Simulation summary

When a surface Hf atom (bonded to 6 O; 0.9 Å below the adsorbate-free surface's top heavy atom) beside intact adsorbed trisilylamine on bare monoclinic-phase HfO₂ (001) substrate (coverage 0.95 × 10¹⁴ cm⁻²) is calculated with PBEsol ΔSCF on r²SCAN+rVV10 geometries (remark: its lab check passed, but had no case like this; the surface is metastable, as it has a lower form; its calibration, in a metal, may not carry over; at best metastable, as a reacted form is lower; a bond of the surface opens; less sure for a transition metal in a compound), the Hf 4f7/2 core-level binding energy (CLBE, from the surface's pre-adsorption vacuum level, aligned to one measured peak) is 21.86 eV.